First-principles data

Compound & Space group & Case & Functional & Remark & Result & lab value \\
\hline
Al$_{3}$C$_{2}$HfN$_{2}$ & No. 12 & - & r2SCAN meta-GGA & - & ρ 6.317 g/cm^3; mean nearest-neighbour (NN) spacing 2.081 Å; cell length a 11.35 Å; b-axis length 2.997 Å; length of lattice vector c 5.258 Å; lattice parameter β (conventional cell) 113.7 ° & - \\
PtNi$_{3}$S$_{6}$ (platinum nickel sulfide) & No. 148 & R$\bar{3}$-type order, 50% pairs of dissimilar atoms & r2SCAN meta-GGA & - & ρ 6.038 g/cm^3; mean nearest-neighbour (NN) spacing 2.300 Å; cell length a 5.870 Å; length of lattice vector c 31.16 Å & - \\
Ir-Pt compound Ir$_{6}$Pt & No. 12 & - & r2SCAN meta-GGA & - & ρ 22.29 g/cm^3; mean nearest-neighbour (NN) spacing 2.689 Å; cell length a 8.627 Å; b-axis length 3.853 Å; length of lattice vector c 6.107 Å; lattice parameter β (conventional cell) 98.16 ° & - \\
Ca-Ag-Al compound CaAg$_{2}$Al & No. 194 & - & r2SCAN meta-GGA & - & ρ 5.479 g/cm^3; mean nearest-neighbour (NN) spacing 2.796 Å; cell length a 4.554 Å; length of lattice vector c 9.542 Å; avg. NN distance at the Ag site (10 neighbors) 2.945 Å & - \\
Pb$_{2}$TiBiSe$_{6}$ (lead titanium bismuth selenide) & No. 148 & - & r2SCAN meta-GGA & - & ρ 6.653 g/cm^3; mean nearest-neighbour (NN) spacing 2.691 Å; cell length a 7.324 Å; length of lattice vector c 18.46 Å; avg. NN distance at the Pb site (6 neighbors) 3.020 Å & - \\
Hf4SnS5Se5 & P3m1 & - & r2SCAN+D3(BJ) & - & ρ 6.413 g/cm^3; mean nearest-neighbour (NN) spacing 2.599 Å; cell length a 3.700 Å; length of lattice vector c 30.30 Å; avg. NN distance at the Sn site (6 neighbors) 2.629 Å & - \\
CsNdO$_{2}$ (cesium neodymium oxide) & No. 166 & - & GGA-PBEsol & - & ρ 6.683 g/cm^3; mean nearest-neighbour (NN) spacing 2.551 Å; cell length a 3.615 Å; length of lattice vector c 20.36 Å; avg. NN distance at the Cs site (6 neighbors) 3.073 Å & CsNdO2 (β-RbScO2 type, P-6m2): density 6.28 g/cm³ (powder) \\
B2 CoFe & No. 221 & +1.5% isotropic strain within the (110) plane & GGA-PBEsol & - & ρ 8.530 g/cm^3; mean nearest-neighbour (NN) spacing 2.419 Å; distance from cobalt to the closest atom in its first coordination shell 2.419 Å; longest Co–neighbour distance in the first coordination sphere 2.460 Å; lattice strain Δd/d$_{0}$ of the (110) planes -1.097 % & unstrained CoFe (wairauite, Pm-3m): density 8.2 g/cm³ \\
DyCuNiGe$_{2}$ (dysprosium copper nickel germanide) & No. 119 & - & GGA-PBEsol & - & ρ 8.907 g/cm^3; mean nearest-neighbour (NN) spacing 2.512 Å; cell length a 4.007 Å; length of lattice vector c 9.987 Å; avg. NN distance at the Dy site (16 neighbors) 3.146 Å & - \\
Pt$_{6}$Al$_{8}$Si (platinum aluminum silicide) & No. 148 & - & r2SCAN meta-GGA & - & ρ 9.901 g/cm^3; mean nearest-neighbour (NN) spacing 2.511 Å; cell length a 7.251 Å; length of lattice vector c 15.63 Å; mean first-shell distance ⟨R⟩ for the Al site 2.762 Å & - \\
Fe-Pt-Co compound FePt$_{2}$Co & No. 47 & - & GGA-PBEsol & - & ρ 15.89 g/cm^3; mean nearest-neighbour (NN) spacing 2.638 Å; cell length a 2.674 Å; b-axis length 3.685 Å; length of lattice vector c 5.355 Å; avg. NN distance at the Co site (12 neighbors) 2.648 Å & - \\
N$_{2}$O$_{7}$Si & No. 176 & - & r2SCAN meta-GGA & - & ρ 2.889 g/cm^3; mean nearest-neighbour (NN) spacing 1.402 Å; cell length a 4.308 Å; avg. NN distance at the N site (4 neighbors) 1.408 Å & - \\
Tm-Mg compound TmMg$_{3}$ & No. 221 & - & GGA-PBEsol & - & ρ 3.949 g/cm^3; mean nearest-neighbour (NN) spacing 3.301 Å; cell length a 4.668 Å; avg. NN distance at the Mg site (12 neighbors) 3.301 Å & - \\
CrFe$_{3}$S$_{4}$ (chromium iron sulfide) & No. 215 & - & GGA-PBEsol & - & ρ 4.473 g/cm^3; mean nearest-neighbour (NN) spacing 2.163 Å; cell length a 5.054 Å; avg. NN distance at the S site (4 neighbors) 2.172 Å & - \\
Mn$_{5}$AlSi$_{4}$ (manganese aluminum silicide) & No. 123 & - & r2SCAN meta-GGA & - & ρ 5.908 g/cm^3; mean nearest-neighbour (NN) spacing 2.431 Å; cell length a 2.740 Å; length of lattice vector c 15.50 Å; mean first-shell distance ⟨R⟩ for the Mn site 2.596 Å & - \\
Ti-Fe-Zn compound TiFe$_{4}$Zn & No. 216 & +0.8% isotropic strain within the (110) plane & GGA-PBEsol & doubtful & ρ 7.746 g/cm^3; mean nearest-neighbour (NN) spacing 2.450 Å; distance from iron to the closest atom in its first coordination shell 2.301 Å; longest Fe–neighbour distance in the first coordination sphere 2.364 Å; lattice strain Δd/d$_{0}$ of the (110) planes -0.567 % & - \\
ZrPtSi (zirconium platinum silicide) & No. 189 & - & r2SCAN meta-GGA & - & ρ 10.59 g/cm^3; mean nearest-neighbour (NN) spacing 2.577 Å; cell length a 6.588 Å; length of lattice vector c 3.934 Å; avg. NN distance at the Zr site (15 neighbors) 3.058 Å & - \\
KTlBa$_{2}$Br$_{6}$ (potassium thallium barium bromide) & No. 146 & - & HSE06 hybrid DFT & - & ρ 3.797 g/cm^3; mean nearest-neighbour (NN) spacing 3.232 Å; cell length a 8.341 Å; length of lattice vector c 21.73 Å; avg. NN distance at the Ba site (6 neighbors) 3.227 Å & - \\
niobium mononitride & No. 225 & - & r2SCAN meta-GGA & - & ρ 8.274 g/cm^3; mean nearest-neighbour (NN) spacing 2.206 Å; cell length a 4.411 Å; avg. NN distance at the Nb site (6 neighbors) 2.206 Å & density 8.47 g/cm³ (cubic, 298 K), a = 4.4 Å (fcc) \\
carbon disulphide & No. 60 & P = 1.5 GPa & r2SCAN+D3(BJ) & - & ρ 1.857 g/cm^3; mean nearest-neighbour (NN) spacing 1.549 Å; minimum C–neighbor distance d$_{min}$ 1.549 Å & CS2 (phase not stated) at ambient pressure: density 1.5539 g/cm³ (157.5 K) \\
AgAlSnS4 & C2 & - & HSE06 hybrid DFT & - & ρ 3.734 g/cm^3; mean nearest-neighbour (NN) spacing 2.307 Å; cell length a 8.014 Å; b-axis length 10.65 Å; length of lattice vector c 12.58 Å; lattice parameter β (conventional cell) 108.5 ° & - \\
germanium carbide & No. 156 & - & HSE06 hybrid DFT & - & ρ 5.930 g/cm^3; mean nearest-neighbour (NN) spacing 1.974 Å; cell length a 3.222 Å; length of lattice vector c 36.90 Å; avg. NN distance at the Ge site (4 neighbors) 1.974 Å & - \\
GeSn3TeSe3 & Amm2 & - & r2SCAN meta-GGA & - & ρ 5.886 g/cm^3; mean nearest-neighbour (NN) spacing 2.821 Å; cell length a 4.197 Å; b-axis length 12.09 Å; length of lattice vector c 8.820 Å; avg. NN distance at the Ge site (6 neighbors) 2.993 Å & - \\
IrAl$_{2}$BiO$_{8}$ (iridium aluminum bismuth oxide) & No. 65 & - & r2SCAN meta-GGA & - & ρ 7.634 g/cm^3; mean nearest-neighbour (NN) spacing 1.926 Å; cell length a 6.382 Å; b-axis length 6.430 Å; length of lattice vector c 6.182 Å; avg. NN distance at the Al site (6 neighbors) 1.927 Å & - \\